r2SCAN meta-GGA gives TiNiGe (Pnma) (+1% uniaxial strain along [010]) an energy relative to the unstrained cell of 0.786 meV/atom and a uniaxial stress, positive in tension of 1.851 GPa. rVV10 predicts that vulcanite CuTe (Pmmn, #59) ((001) biaxial strain, ε = +3%) (remark: doubtful) has an energy relative to the unstrained cell of 8.171 meV/atom. r2SCAN meta-GGA gives rock salt CdS ((111) biaxial strain, ε = +1%) an energy relative to the unstrained cell of 1.434 meV/atom and a mean in-plane stress, positive in tension of 1.352 GPa. DFT (PBEsol) predicts that palmierite-type Ba$_{3}$Nb$_{2}$O$_{8}$ ((0001) biaxial strain, ε = -2.4%) has an energy relative to the unstrained cell of 6.115 meV/atom and a mean in-plane stress, positive in tension of -2.487 GPa. PET-OMat-S+D3(BJ) (machine-learned potential) predicts that Ba$_{3}$SrNb$_{2}$O$_{9}$ (P$\bar{3}$m1, #164) ((0001) biaxial strain, ε = +1.2%) has an energy relative to the unstrained cell of 2.418 meV/atom and a mean in-plane stress, positive in tension of 2.065 GPa. MS2 predicts that GaAl3As3Sb (P3m1) (+2.4% biaxial strain in the (0001) plane) has an energy relative to the unstrained cell of 13.05 meV/atom and a mean in-plane stress, positive in tension of 3.464 GPa. CHGNet 0.3.0 (machine-learned potential) predicts that A15 V3Pt (Pm-3n) (+1.6% biaxial strain in the (001) plane) has an energy relative to the unstrained cell of 4.857 meV/atom and a mean in-plane stress, positive in tension of 3.027 GPa. SevenNet-0 (machine-learned potential) predicts that NbAsP (C2/m, #12) (+3.6% [001]/[010] shear strain) has an energy relative to the unstrained cell of 2.963 meV/atom and a shear stress of 1.527 GPa. GFN1-xTB (tight binding) predicts that cubic BP (-2% axial strain in the [110] direction) has an energy relative to the unstrained cell of 5.099 meV/atom and a uniaxial stress, positive in tension of -6.933 GPa. DFT-LDA predicts that Mg$_{4}$SeTe$_{3}$ (I$\bar{4}$2m, #121) (+1.6% biaxial strain parallel to (001), zero out-of-plane strain) has an energy relative to the unstrained cell of 3.704 meV/atom and a mean in-plane stress, positive in tension of 1.339 GPa. r2SCAN+rVV10 gives Sr$_{4}$ZnCdBi$_{4}$ (Cm, #8) ((001) biaxial strain, ε = +3.6%) an energy relative to the unstrained cell of 16.48 meV/atom and a mean in-plane stress, positive in tension of 2.193 GPa. DFT (PBEsol) predicts that Ca2PF (Pmmn) (+3% biaxial strain in the (001) plane) has an energy relative to the unstrained cell of 11.89 meV/atom and a mean in-plane stress, positive in tension of 2.899 GPa. PET-OMat-S+D3(BJ) (machine-learned potential) predicts that Ba2Mg2SeS3 (Pmm2) (+2% uniaxial strain along [001], other dimensions held) has an energy relative to the unstrained cell of 3.002 meV/atom and a uniaxial stress, positive in tension of 1.816 GPa. r2SCAN+SOC predicts that In$_{2}$GaAlAs$_{3}$P (Cm, #8) (+2% biaxial strain parallel to (001), zero out-of-plane strain) has an energy relative to the unstrained cell of 9.490 meV/atom and a mean in-plane stress, positive in tension of 2.932 GPa. r2SCAN meta-GGA predicts that ferroelectric LiNbO$_{3}$ ((0001) biaxial strain, ε = +0.5%) has an energy relative to the unstrained cell of 0.375 meV/atom and a mean in-plane stress, positive in tension of 1.127 GPa. PET-OMAD-S (machine-learned potential) predicts that 2H delafossite AgAlO$_{2}$ (+3% axial strain in the [0001] direction) has an energy relative to the unstrained cell of 12.81 meV/atom and a uniaxial stress, positive in tension of 12.11 GPa.